Calculated properties

With HSE03, we obtain for La2Ir2Ag (space group Immm, #71) a calculated band gap of 0.00 eV. With r²SCAN, we obtain for CuAlTe2 (space group I-42d, #122) ((100) in-plane biaxial strain of -1.5%) an energy relative to the unstrained cell of 2.998 meV/atom and a mean in-plane stress, positive in tension of -1.187 GPa. Calculations on CaN2Cl2 (space group C2/m, #12) ((001) in-plane biaxial strain of +2.4%) with MACE-MPA-0+D3(BJ) (machine-learned potential) (remark: without LO-TO splitting) yield a highest zone-center phonon frequency of 2396 cm-1. Calculations on Hf4Al2Si3Ge (space group Cm, #8) with PET-OMAD-S (machine-learned potential) yield a formation energy of -0.66 eV/atom. With PBEsol, we obtain for Cu2Ga2Se3S (space group C2, #5) (2 GPa) (remark: without LO-TO splitting) a highest zone-center phonon frequency of 336 cm-1. Calculations on Rh6GaSn (space group Cmmm, #65) with HSE06 yield a formation energy of -0.44 eV/atom. Calculations on MoCo (space group Pmma, #51) with HSE06 yield a formation energy of 0.48 eV/atom. Calculations on TaWSSe3 (space group P3m1, #156) with LDA (remark: doubtful: it includes the strain energy of another functional's geometry) yield a formation energy of -0.80 eV/atom. Calculations on CaMg6La (space group P-6m2, #187) with PBEsol yield a lowest optical phonon at the zone centre (negative if imaginary) of 51.20 cm⁻¹, a resistivity from phonons at 300 K (in the basal plane) of 77.96 μΩ cm, a resistivity from phonons at 300 K (along c) of 102.3 μΩ cm, an electron-phonon coupling constant λ of 0.684 and an electrons' mean free path at 300 K of 2.566 nm. Calculations on wolframite-type NiMoO4 ((001) in-plane biaxial strain of -1%) with MACE-MPA-0+D3(BJ) (machine-learned potential) (remark: not the ground state) yield a volume of 10.8 Å³/atom. With HISS, we obtain for CdZn4SeTe4 (space group R3m) (+2.4% biaxial strain in the (10-10) plane, other dimensions held) a calculated band gap of 1.43 eV. With SOGGA, we obtain for CrC (space group Fm-3m, #225) ((110) in-plane biaxial strain of -0.8%) a density of states within about 0.2 eV of the Fermi level of 1.024 states/eV per atom, a mean Fermi velocity of 3.177 10⁵ m/s, a spin polarisation near the Fermi level of 17.87 %, a largest spin moment on one atom of 0.265 μB, an energy relative to the unstrained cell of 2.134 meV/atom and a mean in-plane stress, positive in tension of -4.832 GPa. Calculations on AlBN2 (space group Cm, #8) (+1.5% biaxial (001) strain at constant perpendicular cell length) with DSH yield a calculated band gap of 4.89 eV. Calculations on Ta2GaGe (space group R3m) with PBEsol yield a lowest optical phonon at the zone centre (negative if imaginary) of 48.40 cm⁻¹. Calculations on CdPbGeO4 (space group Pmc21, #26) ((100) in-plane biaxial strain of +0.8%) with HSE06 (remark: doubtful) yield a calculated band gap of 0.31 eV. Calculations on Sr2CdB2O6 (space group C2/m) with PBEsol yield a volume of 12.2 Å³/atom. Calculations on Ag3Cd (space group Pm-3m, #221) with HSE06 yield a lowest optical phonon at the zone centre (negative if imaginary) of 99.68 cm⁻¹. Calculations on alpha-quartz GeO2 (+3% biaxial (0001) strain at constant perpendicular cell length) with PBEsol yield a static dielectric constant of 6.2. Measurements on unstrained GeO2 (phase not stated) find a static permittivity of 7.44 (in the basal plane, 298 K, infrared). Calculations on Mo4GaGe (space group P4/mmm, #123) with PBEsol yield a lowest optical phonon at the zone centre (negative if imaginary) of 76.73 cm⁻¹, a resistivity from phonons at 300 K (in the basal plane) of 44.03 μΩ cm, a resistivity from phonons at 300 K (along c) of 40.79 μΩ cm, an electron-phonon coupling constant λ of 0.924 and an electrons' mean free path at 300 K of 2.901 nm. With HSE06, we obtain for CaLaZnNbO6 (space group P1, #1) a calculated band gap of 4.98 eV. Calculations on AlB2N3 (space group P3m1, #156) (1.5 GPa) with PBEsol on HSE06 bands with spin–orbit coupling yield an electron mobility at 300 K (mean over directions) of 358.5 cm²/(V s), an electron mobility at 300 K (in the basal plane) of 300.3 cm²/(V s), an electron mobility at 300 K (along c) of 475.0 cm²/(V s), a hole mobility at 300 K (mean over directions) of 40.41 cm²/(V s), a hole mobility at 300 K (in the basal plane) of 56.11 cm²/(V s) and a hole mobility at 300 K (along c) of 9.019 cm²/(V s). Calculations on Mg2OS (space group Pmmn, #59) (6 GPa) with r²SCAN (remark: without LO-TO splitting) yield a highest zone-center phonon frequency of 666 cm-1. Calculations on SrCaAlNbO6 (space group F-43m, #216) with AM05 yield a static dielectric constant of 122.3. Calculations on SrAg5 (space group P6/mmm, #191) ((11-20) in-plane biaxial strain of +3%) with LDA yield a lowest optical phonon at the zone centre (negative if imaginary) of 44.62 cm⁻¹. Calculations on Ti4SiGe3 (space group Cm) with r2SCAN+SOC yield a density of states within about 0.4 eV of the Fermi level of 0.486 states/eV per atom. With r²SCAN, we obtain for SrAgPdSi2 (space group I-4m2, #119) a phonon-limited resistivity at 300 K of 15.9 μΩ cm. Calculations on MoTe2 (space group P-6m2, #187) with r2SCAN+rVV10 yield a lattice constant a of 3.541 Å, a lattice constant c of 7.834 Å, a density of 6.854 g/cm³, a mean distance to the nearest neighbour of 2.723 Å, a shortest distance from Mo to its first shell of neighbours of 2.723 Å and a longest distance from Mo to its first shell of neighbours of 2.723 Å. In the lab, MoTe2 (hexagonal, P63/mmc) shows a density of 7.7 g/cm³ (298 K). With PBEsol, we obtain for K2RbBiF6 (space group R3, #146) ((11-20) in-plane biaxial strain of +1%) (remark: without LO-TO splitting) a highest zone-center phonon frequency of 415 cm-1. With rVV10, we obtain for Pt4S5Te3 (space group P3m1, #156) a density of states within about 0.4 eV of the Fermi level of 0.278 states/eV per atom, a shear modulus (Hill average) of 20.02 GPa, a Young's modulus (Hill average) of 52.21 GPa, an elastic constant C11 of 114.5 GPa, an elastic constant C12 of 42.05 GPa and an elastic constant C13 of 29.70 GPa. With LDA, we obtain for CuScAl4O8 (space group R3m, #160) a volume of 9.5 Å³/atom. Calculations on PtZr3SSe7 (space group P3m1, #156) with r2SCAN+D3(BJ) yield a density of 6.049 g/cm³, a mean distance to the nearest neighbour of 2.622 Å, a lattice constant a of 3.748 Å, a lattice constant c of 23.77 Å and a mean distance from the Pt site to its 6 nearest neighbours of 2.517 Å. Calculations on B3As2Sb (space group P3m1, #156) ((10-10) in-plane biaxial strain of -2.25%) with PBEsol yield an energy relative to the unstrained cell of 15.96 meV/atom and a mean in-plane stress, positive in tension of -7.692 GPa.